Calculated properties

[PBE+D3(BJ)] HfSSe in P3m1, No. 156, point defect Br(S), 1 in 9: cell parameter a = 3.652 Å, c-axis lattice parameter = 5.998 Å, mean distance between the dopant and its 3 nearest neighbours = 2.784 Å, relative change in volume per atom = 0.963 %
[optB88-vdW] (110) W2MoSi6 surface in I4/mmm, No. 139, 4.5 Å film: density of states N(E) averaged over approximately E_F ± 0.2 eV = 0.691 states/eV per atom
[revPBE+D3(BJ)] β-brass (CuZn), (110) surface, 18.8 Å film: workfunction = 4.46 eV
[HSE06@PBE] Rb2ClBr in P4/mmm: theoretical bandgap energy = 5.58 eV
[DFT-PBE] In3Al2P2As3 in Cm, No. 8, point defect Cd(In) (next to 1 As and 3 P), 1 in 9: substitution energy E_sub = 0.72 eV
[DFT-PBE] (100) NaAlGe surface in P4/nmm, No. 129, 8.4 Å film: specific surface energy = 0.55 J m-2
[DFT-PBE] MoCoSi in F-43m, No. 216: cell parameter a = 5.546 Å, mass density = 7.124 g/cc, average nearest-neighbor distance = 2.401 Å, closest atom–atom distance = 2.401 Å
[r2SCAN+rVV10+SOC] PtRu2GaAl2 in Cmmm (remark: doubtful: it includes the strain energy of another functional's geometry): formation energy per atom = -0.77 eV per atom
[DFT (LDA)] WSSe in P-3m1, No. 164, nanosheet, 1 layer (remark: doubtful): electron affinity (EA) = 4.20 eV
[PET-OMat-S (machine-learned potential)] NbMoC2 in P-3m1, No. 164, point defect C(i)⁰, 36-atom cell, from the pure elements: ΔE_f = 2.61 eV
[DFT-PBEsol] FeTi2S4 in C2/m, (001) surface, 5.1 Å film (remark: doubtful): workfunction = 5.15 eV
[DFT-PBEsol] AuCuSn2, (010) film, about 11 Å thick ({0001} on the underlying hexagonal axes): density of states N(E) averaged over approximately E_F ± 0.2 eV = 0.536 states/eV per atom
[DFT-PBE] CuAu-I-type Ga2SbAs: cell volume per atom = 26.8 A^3/atom
[rev-vdW-DF2] W2S3Se in Pm, No. 6 (remark: doubtful): effective mass of electrons = 0.55 m_0
[DFT (LDA)] orthorhombic TiNiSi in Pnma, No. 62: density of states N(E) averaged over approximately E_F ± 0.4 eV = 0.502 states/eV per atom
[DFT-r2SCAN] Zn2SSe in R3m, Cl substituting for S (site 2 of 2), 1 in 8: cell parameter a = 3.946 Å, c-axis lattice parameter = 38.43 Å, mean distance between the dopant and its 4 nearest neighbours = 2.573 Å, relative change in volume per atom = 2.322 %
[DFT-PBEsol] Ca6N2AsP in Pmn21: directionally averaged hole effective mass (harmonic mean) = 0.338 m_0, excess enthalpy over a mechanical mixture of Pnma Ca3NAs and Pnma Ca3NP = 2.144 meV atom⁻¹
[DFT-PBEsol] (100) matlockite PbFCl surface, 6.1 Å film: electron affinity (EA) = 3.00 eV
[r2SCAN+D4] BiSbTe3 in R-3m, sheet, 2 layers: electron affinity (EA) = 4.39 eV
[DFT (LDA)] In2AlGaO6 in Pm, No. 6 (remark: doubtful): directionally averaged hole effective mass (harmonic mean) = 1.887 m_0
[DFT-PBEsol] Ag2CuIn in I-4m2, No. 119: cell volume per atom = 16.4 A^3/atom
[DFT-PBEsol] Y3Sb2P in Immm, No. 71: mass density = 5.688 g/cc, average nearest-neighbor distance = 2.912 Å, cell parameter a = 4.153 Å, length of lattice vector b = 5.978 Å, c-axis lattice parameter = 12.73 Å, Sb–neighbour distance averaged over the 6 closest atoms = 3.028 Å
[optB88-vdW] W2SeTe3 in Pm, No. 6, nanosheet, 3 layers: density of states N(E) averaged over approximately E_F ± 0.2 eV = 0.165 states/eV per atom
[AM05] Al3GaSe4, nanosheet (remark: doubtful): electron affinity (EA) = 3.55 eV